DFT results

formula & symmetry & theory & optical dielectric constant (AMSET input) \\
\hline
SrLa2Se4 & I-42d & perturbation theory (r2SCAN) & 7.4 \\